* BaIr2Ga2 [Fddd, #70]: DFT-r2SCAN V_zz at the Ba nucleus -11.8 ×10²¹ V/m², asymmetry parameter of the electric field gradient at Ba 0.97, unsigned quadrupole coupling constant (QCC) of Ba 67.4 MHz, maximum barium nuclear quadrupole resonance (NQR) frequency 38.6 MHz, V_zz at the Ga nucleus 13.6 ×10²¹ V/m², asymmetry parameter of the electric field gradient at Ga 0.77